Formula	Theory	Remark	Reaction threshold energy from thermochemistry at 0 K [eV]
gas-phase EI fragmentation SnCl3(NiPr2) + e⁻ → [SnCl2(NiPr2)]⁺ (ion–neutral complex) + Cl + 2e⁻	r2SCAN-D4//ωB97X-D3(BJ)	not checked against measurements	8.98
the gas-phase dissociative electron attachment e⁻ + Si(NMe2)(OMe) → Si(OMe) + NMe2⁻	CCSD(T)//ωB97X-D3(BJ)	not checked against measurements	3.50
neutral loss of CO on electron ionization of gaseous Mn(CO)3 (products: Mn(CO)2⁺ + CO + 2 e⁻)	ωB97M-V//ωB97X-D3(BJ)	not checked against measurements; unsure, as CCSD(T) disagrees	7.05
MoCl3Br⁻ + Br dissociation channel of electron attachment to an isolated MoCl3Br2 molecule	CCSD(T)//ωB97X-D3(BJ)	not checked against measurements; a large triples correction	-1.57
gas-phase dissociative ionization e⁻ + VCl3(SMe) → VCl2(SMe) + Cl⁺ + 2 e⁻	B2GP-PLYP-D3(BJ)//ωB97X-D3(BJ)	not checked against measurements	16.67
gas-phase dissociative electron attachment e⁻ + HfCp2F2 → HfCpF2⁻ + Cp	PBE0-D3(BJ)//ωB97X-D3(BJ)	not checked against measurements	3.44
gas-phase ion-pair formation e⁻ + AlH(NEtMe2) → AlH⁻ + NEtMe2⁺ + e⁻	B2GP-PLYP-D3(BJ)//ωB97X-D3(BJ)	not checked against measurements	8.19
CH2Cl⁻ + Br dissociation channel of electron attachment to an isolated CH2ClBr molecule	ωB97M-V//ωB97X-D3(BJ)	not checked against measurements	1.99
the gas-phase dissociative electron attachment e⁻ + HfCl3(OEt) → HfCl3⁻ + OEt	ωB97M-V//ωB97X-D3(BJ)	not checked against measurements; a structure keeps a stray imaginary mode	4.00
gas-phase reaction e + RuF(CO)3 → CO⁺ + RuF(CO)2 + 2e	B2GP-PLYP-D3(BJ)//ωB97X-D3(BJ)	not checked against measurements	15.12
the gas-phase dissociative ionization e⁻ + TiCl(OH)3 → Ti(OH)3 + Cl⁺ + 2 e⁻	ωB97M-V//ωB97X-D3(BJ)	not checked against measurements	17.05
gas-phase ion-pair formation e⁻ + AlCl2(NHMe) → AlCl2⁻ + NHMe⁺ (rearranged) + e⁻	CCSD(T)//ωB97X-D3(BJ)	not checked against measurements	7.93